Computed values

## KNaBi2Ti4O12 in Amm2
r²SCAN results
calculated max. energy gap near EF: 2.893 eV
calculated electronic gap between occupied and empty levels: 2.893 eV

## ordered ZnS0.375Se0.5Te0.125 in Pm
HSE06 results
calculated max. energy gap near EF: 1.872 eV
calculated electronic gap between occupied and empty levels: 1.872 eV